YMg2 (P4/nmm) by r²SCAN -> net spin moment 0.00 μB per atom
thallium tetrafluoroaluminate (I4/mcm, tetragonal) by r²SCAN -> net spin moment 0.00 μB per atom